First-principles data

According to PBEsol, BiO4Y (space group C2/c) has a CBM effective mass of 0.31 m0.

At the r2SCAN+D4 level, a freestanding sheet of Bi2Po2S (bilayer, parallel stacking, Po over Po) shows a calculated energy gap of 0.7 eV.

At the PBEsol level, CMgMoZr (space group P63mc) shows a mean density of states in a window of roughly ±0.4 eV centred on EF of 0.706 states/eV per atom and a highest Γ-point phonon frequency of the simulation cell of 645.4 cm^-1.

According to EAM (force field), FePd2Cu (space group P4/mmm) has an isotropic shear modulus μ (Hill approximation) of 47.32 GPa, a polycrystalline Young's modulus (Hill) of 129.6 GPa, a stiffness matrix element C11 of 245.5 GPa, a stiffness matrix element C12 of 105.4 GPa, a stiffness matrix element C13 of 150.6 GPa and a stiffness matrix element C33 of 181.6 GPa.

According to HSE06, CaCo4Ga4Sr (space group P2/c) (m/n superlattice, m = 2, n = 2) (remark: doubtful) has a harmonic average of the effective mass of holes over crystal directions of 0.262 m0.

According to PBEsol, AgCs3CuI (space group P4/mmm) (m/n superlattice, m = 1, n = 1) has a formation energy from the elements of -0.3 eV/atom.

According to MEAM (force field), Mn3Co (space group Pmmn) has an isotropic shear modulus μ (Hill approximation) of 41.26 GPa, a polycrystalline Young's modulus (Hill) of 113.7 GPa, a νH of 0.378, an aggregate compressional wave velocity VP of 5.184 km s⁻¹, a vt (polycrystal) of 2.296 km s⁻¹ and an elastic Debye temperature θD of 338.2 K.

At the PBEsol level, Co2CuSn (space group P4/mmm) shows a formation energy from the elements of 0.1 eV/atom.

At the PET-OMat-S (machine-learned potential) level, AgTe2Y (space group P-3m1) shows a volume of 29 Å^3/atom.

At the r2SCAN level, HgGeSb2 (space group I-42d) shows an a-axis lattice constant of 6.379 angstrom, a unit cell dimension c of 12.40 angstrom, a density ρ of 6.802 g/cm3, an avg. NN distance rNN of 2.706 angstrom and an average nearest-neighbor distance around Sb (CN = 4) of 2.738 angstrom.

At the r2SCAN level, Au2Li2SSe (space group C2/m) (m/n superlattice, m = 2, n = 2) shows a formation energy from the elements of -0.7 eV/atom.

According to HSE06, RhTi2 (space group I4/mmm) has a calculated energy gap of 0.0 eV. In the lab, RhTi2 (phase not stated) shows a band gap of 0 eV (a metal, no gap).